Computed values

r2SCAN gives Al-terminated C15 Al2La(100) with a flat, clean surface (1×1 surface unit cell) a Δd12/d12 of -40.9 %. ωB97M-V//ωB97X-D3(BJ) gives gaseous GeMe3(SiCl3) (name: trimethyl(trichlorosilyl)germane) a Cl(3p) character of the hole left by vertical ionisation of 34 %, a Ge(4p) character of the hole left by vertical ionisation of 24 %, a C(2p) character of the hole left by vertical ionisation of 13 %, a Si(3p) character of the hole left by vertical ionisation of 12 %, a Si(3s) character of the hole left by vertical ionisation of 6 % and a H(1s) character of the hole left by vertical ionisation of 5 %. r2SCAN gives AlN (wurtzite), Er content 16.7% of cation sites (0 GPa, one Al40Er8N48 quasirandom supercell, spatially uniform +P to −P switching through P6_3/mmc) (remark: the same calculation in r2SCAN+rVV10 missed its lab check; real films switch at far lower fields) an intrinsic coercive field from max. dE/dP along the path, forward switching of 28.1 MV/cm and a homogeneous-switching coercive field from the path's steepest slope, backward of 27.8 MV/cm. ωB97X-D3(BJ) gives gaseous SnMe(SiH3) (name: methyl(silyl)tin) a Sn–C separation of 2.180 Å, a Sn–Si separation of 2.606 Å and a θ(C–Sn–Si) of 90 degrees. a collision-limit estimate on ωB97M(2)//PBE0-D3(BJ) predicts that the gas-phase reaction ReBr3 → ReBr2 + Br (remark: not checked against measurements) has a log10 of the upper limit to the high-pressure-limit rate constant (s⁻¹) at 200 °C of -13.7, a log10 of the upper limit to the high-pressure-limit rate constant (s⁻¹) at 300 °C of -8.6 and a log10 of the upper limit to the high-pressure-limit rate constant (s⁻¹) at 400 °C of -5.1. r²SCAN+rVV10 predicts that ZnO (wurtzite), Mg content 50% of cation sites ((0001) film, in-plane biaxial strain +2%, a single quasi-random Zn24Mg24O48 configuration) has a (Z*11 + Z*22)/2 of Zn, mean, with axis 3 along c of 2.00 e, an average Born effective charge of Zn along the c axis of 2.03 e, a (Z*11 + Z*22)/2 of Mg, mean, with axis 3 along c of 1.87 e, an average Born effective charge of Mg along the c axis of 1.99 e, a (Z*11 + Z*22)/2 of O, mean, with axis 3 along c of -1.94 e and an average Born effective charge of O along the c axis of -2.01 e. r²SCAN+rVV10 gives the band of the Si-O stretch of OH bonded to Si (mixed with the motion of the slab's own bonds; the higher in wavenumber of 2 such; one mode per cell) at the reacting site before the step O-H* + SiH2I2 → O-SiH2I* + HI on amorphous SiO2 with 4.1 OH per nm² (1.5 nm² cell) (remark: such values missed their lab check in r2SCAN+rVV10; one small patch, and a learned potential made the glass) a harmonic wavenumber of 964 cm⁻¹ and a vibrational wavenumber in the harmonic approximation with hydrogen exchanged for deuterium of 944 cm⁻¹. HSE06+rVV10 on r²SCAN+rVV10 geometries predicts that one Cu atom on free-standing monolayer 1H-MoTe2 with O in place of one Te of the upper face (remark: not checked against measurements) has a crossing barrier from the upper face to the lower face, with the landed adatom as initial state of 0.99 eV and a permeation barrier through the sheet from the lower side, relative to the adsorption site where the atom lands of 1.02 eV. HSE06 on r²SCAN geometries gives an In atom (bonded to 5 O; to 6 O without the defect; 2.34 Å from the defect) at an O vacancy (charge 0; the missing O was bonded to 3 In and 1 Zn; nearest metals In at 1.5 Å, Zn at 1.8 Å, In at 2.3 Å, In at 2.9 Å and Zn at 3.3 Å) in non-crystalline In–Ga–Zn oxide with [In]:[Ga]:[Zn] = 5:1:6 (remark: such values missed their lab check, which had only other elements; a learned potential made the glass) a ¹¹⁵In quadrupolar coupling constant C_Q of 271 MHz. scalar-relativistic r²SCAN gives an isolated system of one neutral molybdenum atom and one neutral lead atom (most stable electronic state found within the spin-unrestricted approach) a ⟨S**2⟩ at r = 0.4 Å of 2.01, a ⟨S**2⟩ at r = 0.45 Å of 6.00, a ⟨S**2⟩ at r = 0.5 Å of 2.47, a ⟨S**2⟩ at r = 0.6 Å of 0.00, a ⟨S**2⟩ at r = 0.7 Å of 0.00 and a ⟨S**2⟩ at r = 0.8 Å of 0.00. transition-state theory with Eckart tunneling on ωB97M-V//ωB97X-D3(BJ) (ωB97X-V for some structures) predicts that the gas-phase ligand exchange MoOF4 + AlH(CH3)2 → MoH(O)F3 + Al(CH3)2F (remark: not checked against measurements; in ωB97M-V at 300 °C it's limited by collisions, so only an upper bound; overstated, as the saddle lies below the reactants) has a decadic logarithm of the fraction of reactive collisions in the infinite-pressure limit at 100 °C of 0.0, a decadic logarithm of the fraction of reactive collisions in the infinite-pressure limit at 200 °C of 0.0, a decadic logarithm of the fraction of reactive collisions in the infinite-pressure limit at 300 °C of 0.0 and a decadic logarithm of the fraction of reactive collisions in the infinite-pressure limit at 400 °C of 0.0. HSE06 on r²SCAN geometries predicts that an In atom (bonded to 5 O; 3.90 Å from the defect) at interstitial H (charge +1; as a hydroxyl; nearest metals Zn at 2.5 Å, Zn at 2.6 Å, In at 2.7 Å, In at 2.8 Å and Ga at 2.9 Å) in non-crystalline In–Ga–Zn oxide with [In]:[Ga]:[Zn] = 1:1:2 (remark: such values missed their lab check, which had only other elements; a learned potential made the glass; includes a lasting rearrangement of the glass) has a ¹¹⁵In quadrupolar coupling constant C_Q of 258 MHz. ωB97M-V/SMD//B3LYP-D4 with no outer waters predicts that aqueous [TeO2(HO2)(OH)3]²⁻ (octahedral, singlet, ligand bound by 1 O, protonated at O; ligand, in any protonation state: peroxide) has an ε_HOMO of -9.188 eV, a lowest unoccupied MO energy (orbital may be spatially diffuse) of 0.330 eV, a Gibbs energy of solvation in a continuum solvent of -910.1 kJ mol⁻¹ and a μ about the COM of 5.64 D. ωB97X-D3(BJ) predicts that gaseous nPrCOOH (name: butyric acid) has a ZPVE of 3.267 eV. PBE0-D3(BJ)//ωB97X-D3(BJ) predicts that the gas-phase dissociative electron attachment e⁻ + GaCl2(NEt2) → GaCl(NEt2) + Cl⁻ (remark: not checked against measurements) has a thermochemical reaction threshold ΔE(0 K) of 0.76 eV. PBE0-D3(BJ)/SMD//B3LYP-D4 with 12 explicit outer waters gives the aqueous reaction of [Ge(HPO4)(OH)3]⁻ with H2O to give [Ge(HPO4)(OH)4]²⁻ and H⁺ (ligand, in any protonation state: phosphate) (remark: the same calculation in ωB97M-V/SMD missed its lab check; the method's mean absolute error on like measurements is 2.2 log units) a pKa (25 °C) of 6.8. r²SCAN+rVV10 predicts that wurtzite Al0.75Sc0.25N with Be on 18.8% of the cation sites and compensating vacancies on 6.25% of the N sites (stress-free, one quasi-random Al27Sc12Be9N45 cell, single domain) has an e33 (clamped-ion) of -0.26 C m⁻², an ion-relaxation contribution to e33 of 2.82 C m⁻² and an unrelaxed-ion elastic constant C33 of 343 GPa. HSE06 gives diffusion of gallium-site aluminum via gallium vacancies in hexagonal GaN (path: the lowest for long-range travel within one plane, charge -3) (remark: a rival form or path lies close; not checked against measurements) a volume of migration, defined as +∂Em/∂p of -3.4 Å3, a strain derivative of the migration barrier for biaxial strain in the (001) plane (tensile positive) of 79 meV/%, a lowest (signed) strain coefficient of the migration energy among orientations, under uniaxial tension along [100] of -24 meV/% and a highest change in migration barrier per unit tensile strain over all orientations, uniaxial stress along [100] of 130 meV/%. optB88-vdW//rev-vdW-DF2 predicts that the surface reaction OSiO_ads → SiO_ads + O_ads on single-crystal Ru(0001) (remark: not checked against measurements) has a surface reaction energy ΔE, each adsorbate in its own cell of -0.15 eV. scalar-relativistic MP2 gives an isolated system of one neutral ruthenium atom and one neutral lanthanum atom (most stable electronic state found within the spin-unrestricted approach) (remark: unlike r2SCAN's) a number of spin-up minus spin-down electrons with the atoms 0.7 Å apart of 3. B2GP-PLYP-D3(BJ)//ωB97X-D3(BJ) predicts that gaseous tBuBr (name: tert-butyl bromide) (remark: not checked against measurements; spin-contaminated) has an anion VDE (anion is a weakly bound complex of fragments) of 3.11 eV. ωB97M-V/SMD//B3LYP-D4 gives the aqueous cleavage of the Si-O bond of Si(OH)3-OHf(OH)3 (a cluster model of a silicate of Hf) by acid hydrolysis with H3O⁺ (3 further explicit waters, etchant at 1 mol/L, associative path) (remark: this method missed its lab check; includes the metal's uptake of water; the metal may hold too few waters; forms with a further bridge, which can be much lower, were left out) an E_elec(PC) rel. to isolated reactants of -126.6 kJ mol⁻¹. ωB97X-D3(BJ) gives gaseous AgH (name: silver monohydride) an Ag–H separation of 1.628 Å. r2SCAN gives an O atom (bonded to 2 In and 2 Zn; 3.10 Å from the defect) at an O vacancy holding one H (charge -1; as H on metal; the missing O was bonded to 1 In, 1 Ga and 1 Zn; nearest metals In at 2.0 Å, Zn at 2.1 Å, Ga at 2.6 Å, Ga at 3.2 Å and Zn at 3.5 Å) in non-crystalline In–Ga–Zn oxide with [In]:[Ga]:[Zn] = 1:2:1 (remark: not checked against measurements; a learned potential made the glass; metals trap two of the electrons, and in HSE06 such forms are almost never as stable as charge +1; includes a lasting rearrangement of the glass; without the cell's charged background, about 0.2 eV higher per unit of positive charge; with the core hole its sign may differ) an O 1s binding energy shift in the initial-state approximation, relative to the O mean in the pristine film of 0.07 eV and a ΔEB(O 1s, initial state) with respect to the same site in the defect-free cell of 0.01 eV. r²SCAN+rVV10 predicts that the reaction Si-O + H2O → Si-OH + H-O of one molecule with one Si-O bond in organosilicate glass (SiCOH) with one methyl group to each Si (modelled as Si22C22O33H66) (at one 1.62 Å bond picked for a low transition state, with the attacked Si bonded to 3 O and 1 C, and the leaving O to 2 Si at an angle of 152° to the bond, with the molecule beside it, before it reacts) (remark: the glass is a bond-switching model) has a Bader effective charge of the Si being attacked of 3.16 e, an atoms-in-molecules (AIM) net charge of the leaving oxygen of -1.65 e, a Bader charge of the oxygen from the molecule of -1.28 e and an AIM charge on the hydrogen atom being transferred of 0.63 e. r²SCAN-D4//ωB97X-D3(BJ) gives gaseous SiF3(OMe) (name: trifluoro(methoxy)silane) (remark: not checked against measurements; the ion is at best metastable) an AEA of -0.56 eV and an anion vertical electron detachment energy (VEDE) of 1.80 eV. r2SCAN gives molybdenum incorporated on the gallium sublattice (Mo_Ga) in β-Ga2O3 (most stable geometry for each charge state) (remark: not checked against measurements) an Ω_rel for q = +3 with EF at the valence-band maximum of 7.5 Å3, a defect relaxation volume in charge state +3 at EF = E_CBM of 29.1 Å3, a ∂E^f/∂ε_biax, (001) plane, tensile ε > 0, q = +3, EF = VBM of -120 meV/% and a strain sensitivity of the charged-state formation energy at the VBM, q = +3, uniaxial tensile stress along [100], signed per unit tensile strain of 2 meV/%. RPBE//r²SCAN+rVV10 predicts that the reaction Hf* + 4 F* + 3 Si(CH3)3(OCH3)(g) → Hf vacancy + HfF(OCH3)3(g) + 3 SiF(CH3)3(g) at a top Hf atom (originally bonded to 6 F) on HfF4(100) surface (cell area 1.52 nm²) (remark: r2SCAN+rVV10 missed its lab check on which materials etch) has an overall reaction energy per atom removed of 0.44 eV. B2GP-PLYP-D3(BJ)//ωB97X-D3(BJ) predicts that the gas-phase dissociative ionization e⁻ + PO2(OH) → PO(OH)⁺ + O + 2 e⁻ (remark: not checked against measurements) has a thermochemical reaction threshold ΔE(0 K) of 15.81 eV. scalar-relativistic r²SCAN predicts that an isolated system of one neutral titanium atom and one neutral copper atom (lowest electronic state found, relative to the separated-atom limit) (remark: not checked against measurements; r2SCAN's free Ti atom has a configuration that isn't the lowest in CCSD(T)) has an interaction energy at a separation of 1.4 Å of 9.547 eV, an interaction energy at a separation of 1.5 Å of 5.532 eV, an interaction energy at a separation of 1.6 Å of 2.989 eV, an interaction energy at a separation of 1.8 Å of 0.080 eV and an interaction energy at a separation of 2 Å of -1.276 eV. transition-state theory on rev-vdW-DF2//r²SCAN+rVV10 (no better than guessing on published processes) gives the initial uptake of bis(ethylcyclopentadienyl)ruthenium after the inhibitor acetylacetone (enol) (100 Pa; a layer with a one-molecule gap in each cell wherever it stays) on bare Ru(0001) surface relative to amorphous HfO2 with 6.7 OH nm⁻² (precursor gas at 10 Pa) (remark: this method missed its lab check on sticking probabilities; first steps on ideal surfaces, not a film's selectivity; one patch of a glass that a learned potential made; this approach missed its lab check on selectivity; uptake on HfO2 is rough; uptake on Ru(0001) may be too high) a log10 of the uptake selectivity for Ru(0001) over HfO2 (ratio of rates) at 150 °C of 34.7 and a log10 of the uptake selectivity for Ru(0001) over HfO2 (ratio of rates) at 250 °C of 28.1. r²SCAN+rVV10 predicts that Ca-substituted perovskite BaTiO3 (2 Ca on Ba sites per 8 formula units) (P4mm, one SQS, σij = 0) (remark: not checked against measurements) has a ⟨Ca–X⟩ bond length of 2.601 Å, a shortest nearest-neighbour bond length at Ca sites of 2.476 Å, an effective co-ordination number of calcium of 8.6, a maximum Ca displacement from the ideal position of 0.42 Å, a ⟨Ba–X⟩ bond length of 2.819 Å and a shortest nearest-neighbour bond length at Ba sites of 2.764 Å.